Computed values

PBEsol ΔSCF on r2SCAN+rVV10 geometries predicts that an F atom (in C4F4; bonded to C; F-C 1.35 Å; one of 2 alike) of reacted hexafluorobutadiene (split into C4F4 (on O and Zr) and 2 × F (on Zr)) on pristine (1̄11) facet of m-ZrO₂ (coverage 0.75 × 10¹⁴ cm⁻²) (remark: not checked against measurements; other products may be lower) has a core-level F 1s binding-energy shift (relative to F bonded to C in gaseous C4F6, a weighted mean over 6 such atoms) of -2.14 eV.
HSE06 ΔSCF on r2SCAN+rVV10 geometries gives an F atom (bonded to C; one of 6 alike) of intact adsorbed hexafluoroacetylacetone (enol) on aminated m-HfO₂(001) (3.8 μ-NH₂ nm⁻², 3.8 μ-OH nm⁻²) (coverage 0.95 × 10¹⁴ cm⁻²) (remark: not checked against measurements; the surface is metastable, as it has a lower form; at best metastable, as a reacted form is lower; a bond of the surface opens) a F 1s binding energy shift with respect to F bonded to C in Hhfac vapor, average of 6 like atoms of -1.88 eV.
r2SCAN ΔSCF on r2SCAN+rVV10 geometries predicts that an F atom (in a molecule with no bond to the surface; bonded to I; F-I 1.83 Å) of intact adsorbed IF5 on α-cristobalite SiO2(101) with 4.9 single silanols per nm² (coverage 0.61 per nm²) (remark: not checked against measurements; less sure, as electrons probably drifted into a level that the hole pulls down) has a F 1s core-level binding energy shift ΔE_B referenced to F in the 1.83 Å F–I bond of the free IF₅ molecule of -1.21 eV and a final-state (screening) part of the F 1s shift (relative to F bonded to I in gaseous IF5, 1.83 Å from its heavy neighbour) of -0.78 eV.
r2SCAN ΔSCF on r2SCAN+rVV10 geometries predicts that an F atom (bonded to Ti of the surface) of reacted SiF4 (split into F3Si (on O and Ti) and F (on Ti)) on bare (101) surface of anatase TiO₂ (coverage 0.86 × 10¹⁴ cm⁻²) (remark: not checked against measurements; other products may be lower) has a ΔBE(F 1s) vs. F bonded to Si in SiF₄(g) of -5.21 eV, an initial-state component of the F 1s binding energy shift with respect to F bound to Si in gaseous SiF₄ of -1.76 eV and a final-state effect on the F 1s core-electron binding energy shift from F bonded to Si in gaseous SiF₄ of -3.45 eV.
r2SCAN ΔSCF on r2SCAN+rVV10 geometries gives an F atom (in C5H2F6O2; bonded to C; F-C 1.34 Å; one of 3 alike) of reacted hexafluoroacetylacetone (enol) (inserted into a surface Si-Si bond) on F/Si(100)-(2×1) (1 ML, one F per dimer atom) (coverage 0.85 × 10¹⁴ cm⁻²) (remark: not checked against measurements; other products may be lower) a core-level F 1s binding-energy shift (relative to F bonded to C in gaseous Hhfac, F-C 1.35 Å) of -1.31 eV, an initial-state part of the F 1s shift (relative to F bonded to C in gaseous Hhfac, F-C 1.35 Å) of -0.17 eV and a final-state (screening) part of the F 1s shift (relative to F bonded to C in gaseous Hhfac, F-C 1.35 Å) of -1.14 eV.
PBEsol ΔSCF on r2SCAN+rVV10 geometries gives an F atom (bonded to N; one of 3 alike) of intact adsorbed NF3 on pristine (0001) facet of β-phase Si₃N₄ (coverage 0.67 × 10¹⁴ cm⁻²) (remark: not checked against measurements; the surface is metastable, as it has a lower form; at best metastable, as a reacted form is lower; less sure, as electrons probably drifted into a level that the hole pulls down) a ΔBE(F 1s) vs. F bonded to N in NF₃(g) of -0.95 eV.
HSE06 ΔSCF on r2SCAN+rVV10 geometries predicts that an F atom (bonded to C; 2.3 Å above the adsorbate-free surface's top heavy atom; one of 3 alike) of intact adsorbed hexafluoroacetylacetone (enol) on clean GaAs(110) (coverage 0.74 × 10¹⁴ cm⁻²) (remark: not checked against measurements) has a F 1s binding energy shift with respect to F bonded to C in Hhfac vapor, average of 3 like atoms of -1.93 eV.
r2SCAN ΔSCF gives a F dopant on an O site complexed with a F dopant on an O site in wurtzite beryllium oxide (charge 0, atom: F with 3 Be at 1.55 to 1.97 Å, part of the defect) (remark: such values missed their lab check, which had only other elements) a F 1s core-level shift with respect to F_O in the +1 charge state of -1.68 eV, a F 1s initial-state CLS vs. F_O (q = +1) of -2.05 eV and a final-state contribution to the F 1s core-level shift relative to F on the O site in charge state +1 of 0.37 eV.
r2SCAN ΔSCF on r2SCAN+rVV10 geometries gives an F atom (bonded to Si, and to Ti of the surface; one of 2 alike) of intact adsorbed SiF2 on clean TiN(100) (coverage 0.86 × 10¹⁴ cm⁻²) (remark: not checked against measurements) a F 1s binding energy shift relative to F bonded to Si in gas-phase SiF₂ (work function of the adsorbate-free surface added) of -4.28 eV, a F 1s BE shift, initial-state part (adsorbate-free surface WF added, reference: F bonded to Si in gas-phase SiF₂) of -1.22 eV and a F 1s BE shift due to final-state effects, referenced to F bound to Si in SiF₂ vapor (WF of the adsorbate-free surface added to the BE) of -3.06 eV.
HSE06 ΔSCF on r2SCAN+rVV10 geometries predicts that an F atom (bonded to C; F-C 1.34 Å; one of 6 alike) of intact adsorbed octafluorocyclobutane on bare AlN(10-10) (coverage 1.08 per nm²) (remark: not checked against measurements; less sure, as electrons probably drifted into a level that the hole pulls down) has a ΔBE(F 1s) vs. F bonded to C in C₄F₈(g) of -0.50 eV.